c-elemental silicon, vacancy–O defect pair (V_Si–O_i), charge -1, spin 1/2, about C2v symmetry, nucleus: Si with 4 Si at 2.36 to 2.37 Å, 3.97 Å from the atom with the most spin, mean of 2 alike by hybrid DFT (HSE06) (remark: rough, as it's sensitive to the k-mesh; the isotropic part lacks core polarization) → principal ²⁹Si hyperfine value (smallest in size) -17.1 MHz, principal ²⁹Si hyperfine value (middle in size) -18.0 MHz, principal ²⁹Si hyperfine value (largest in size) -26.8 MHz
sinoite (disilicon dinitride oxide), O vacancy (V_O), charge -1, spin 1/2, about C1 symmetry, nucleus: Si with 3 N at 1.79 to 1.84 Å and 1 Si at 2.38 Å, with the most spin by hybrid DFT (HSE06) (remark: the isotropic part lacks core polarization) → principal ²⁹Si hyperfine value (smallest in size) -24.2 MHz, principal ²⁹Si hyperfine value (middle in size) 33.1 MHz, principal ²⁹Si hyperfine value (largest in size) 35.8 MHz